{"compound": "cassiterite (SnO2)", "system": "Sn-site vacancy (VSn), charge -1, spin 1/2, about C1 symmetry, nucleus: Sn with 6 O at 2.04 to 2.09 Å, 4.13 Å from the atom with the most spin", "method": "DD-PBE0 on HSE06 geometries", "remark": "the state is in doubt; the isotropic part lacks core polarization", "isotropic ¹¹⁹Sn hyperfine coupling constant A_iso [MHz]": 19.4, "axial hyperfine parameter b(¹¹⁹Sn) in A∥ = a + 2b [MHz]": -1.63}
{"compound": "InGaZnO4", "space_group": "P2/m", "system": "Sn-for-In substitution adjacent to a Zn-on-Ga antisite defect (SnIn–ZnGa), Ga and Zn ordered in rows, charge +1, spin 1/2, on the In site with 6 O at a mean 2.19 Å, about Cs symmetry, nucleus: Sn with 6 O at 2.07 to 2.11 Å, part of the defect, 5.81 Å from the atom with the most spin", "method": "HSE06", "remark": "the isotropic part lacks core polarization", "isotropic ¹¹⁹Sn hyperfine coupling constant A_iso [MHz]": 3.74, "axial hyperfine parameter b(¹¹⁹Sn) in A∥ = a + 2b [MHz]": -0.18}
{"compound": "α-quartz SiO2", "space_group": "P3_221", "system": "Sn-for-Si substitution adjacent to interstitial O (Sn_Si–O_i), charge +2, spin 1, about C1 symmetry, nucleus: Sn with 5 O at 1.88 to 2.39 Å, part of the defect, 3.42 Å from the atom with the most spin", "method": "HSE06", "remark": "the isotropic part lacks core polarization", "isotropic ¹¹⁹Sn hyperfine coupling constant A_iso [MHz]": 6.79, "axial hyperfine parameter b(¹¹⁹Sn) in A∥ = a + 2b [MHz]": -0.72}
{"compound": "Si", "system": "substitutional Sn impurity adjacent to C in an interstitial position (Sn_Si–C_i), charge -1, spin 1/2, about Cs symmetry, nucleus: Sn with 4 Si at 2.55 to 2.63 Å, part of the defect, 3.24 Å from the atom with the most spin", "method": "r²SCAN on HSE06 geometries", "remark": "probably depends on the cell's size; the isotropic part lacks core polarization", "isotropic ¹¹⁹Sn hyperfine coupling constant A_iso [MHz]": -538, "axial hyperfine parameter b(¹¹⁹Sn) in A∥ = a + 2b [MHz]": 28.0}